| Formula | Symmetry | Case | Theory | Remark | Result | lab value |
|---|---|---|---|---|---|---|
| SiGe5N8 | Pm | +1.6% biaxial strain in the (001) plane | r2SCAN | - | lattice constant a 8.093 Å; lattice constant b 3.101 Å; lattice constant c 7.936 Å; density 4.875 g/cm³; mean distance to the nearest neighbour 1.815 Å; shortest distance from Si to its first shell of neighbours 1.735 Å | - |
| orthorhombic Co7Cu3 | Amm2, orthorhombic | -2% [010] uniaxial strain | PET-OMat-S (machine-learned potential) | - | energy relative to the unstrained cell 3.392 meV/atom; uniaxial stress, positive in tension -5.069 GPa | - |
| AuGaBr4 | C2/m | - | LDA | - | hole mass (harmonic mean over directions) 2.754 m_e | - |
| tungsten diselenide | - | isolated sheet | PBEsol | - | computed smallest direct gap 1.696 eV | - |
| orthorhombic Ti2W3 | Fmmm, orthorhombic | ε_biax = -0.75% in the (010) plane | r2SCAN | - | lattice constant a 3.149 Å; lattice constant b 4.541 Å; lattice constant c 22.17 Å; density 13.56 g/cm³; mean distance to the nearest neighbour 2.706 Å; shortest distance from W to its first shell of neighbours 2.689 Å | - |
| orthorhombic ordered MoGe0.5Si1.5 | Amm2, orthorhombic | - | r2SCAN | doubtful: it includes the strain energy of another functional's geometry | formation energy -0.36 eV per atom | - |
| TiHf2S4Se2 | - | sheet | r2SCAN | - | ionization energy 6.10 eV | - |
| hexagonal Sc2AlAs3 | P-6m2, hexagonal | - | r2SCAN | - | density of states within about 0.2 eV of the Fermi level 0.164 states/eV per atom | - |
| monoclinic ordered Hf0.5Zr0.5O2 | P2_1/m, monoclinic | - | HSE06@PBE | - | computed band gap 6.28 eV | - |
| Sc2LuAlO6 | R3 | - | PBE | without LO-TO splitting | highest zone-center phonon 632 cm⁻¹ | - |
| ReO3-type tungstic oxide | - | - | PBE0@PBE | - | computed band gap 2.83 eV | WO3 (phase not stated): band gap = 2.8 eV (orthorhombic) |
| NbTaAl6 | C2/m | - | PET-OMAD-S (machine-learned potential) | - | lowest optical phonon at the zone centre (negative if imaginary) 124.5 cm⁻¹ | - |
| rhombohedral Ge2Sb4Se3Te5 | R3m, rhombohedral | ε_biax = +0.75% in the (0001) plane | rev-vdW-DF2 | - | energy relative to the unstrained cell 0.732 meV/atom; mean in-plane stress, positive in tension 0.550 GPa | - |
| cubic germanium monoselenide | - | - | revTPSS | doubtful: it includes the strain energy of another functional's geometry | formation energy -0.25 eV per atom | GeSe (Pnma): formation enthalpy = -50.3 kJ/mol (298.15 K, fluorine combustion calorimetry) |
| trigonal ordered Ga0.5Al0.5N | P3m1, trigonal | P3m1-ordered, unlike-pair fraction 33% | PBE | - | volume 11.2 Å³ per atom | - |
| cubic MnGa4 | Im-3m, cubic | ε_biax = +3.6% in the (001) plane | PBEsol | - | magnetic moment 0.00 μB per atom | - |
| orthorhombic Mn2FePt3 | Cmmm, orthorhombic | cell parameters taken from Mn2FeNi3 | LAK | - | density of states within about 0.2 eV of the Fermi level 0.906 states/eV per atom | - |
| rhombohedral bismuth trioxide | R-3c, rhombohedral | - | HSE03 | - | computed smallest direct gap 3.490 eV | Bi2O3 (β, tetragonal, P-421c): band gap = 2.58 eV |
| CdZnTe2 | I-42d | - | PBE | - | computed band gap 0.80 eV | - |
| trigonal Ti3Mo2Cu5 | P3m1, trigonal | under 15 GPa | r2SCAN | - | density of states within about 0.2 eV of the Fermi level 0.841 states/eV per atom | - |
| tetragonal RbNaPb2Cl6 | P4/mmm, tetragonal | - | LDA | - | hole mass (harmonic mean over directions) 0.135 m_e | - |
| hexagonal Mg5In | P-62m, hexagonal | +0.75% [0001] uniaxial strain | PBE | - | lattice constant a 5.543 Å; lattice constant c 5.192 Å; density 2.841 g/cm³; mean distance to the nearest neighbour 3.186 Å; shortest distance from In to its first shell of neighbours 3.188 Å; longest distance from In to its first shell of neighbours 3.200 Å | - |
| Ti7Nb2 | P-6m2 | - | PBE | - | density of states within about 0.2 eV of the Fermi level 1.303 states/eV per atom | - |
| Li2CaI4 | P-42m | - | PBE | - | volume 41.6 Å³ per atom | - |